Simulation summary

r2SCAN+rVV10 run on AuSn4Se2S (P2/m) finished: states at the Fermi level per eV per atom of its element (Au 5d) = 0.043, states at the Fermi level per eV per atom of its element (Sn 5s) = 0.057, states at the Fermi level per eV per atom of its element (Sn 5p) = 0.36, states at the Fermi level per eV per atom of its element (Se 4p) = 0.16, states at the Fermi level per eV per atom of its element (S 3p) = 0.11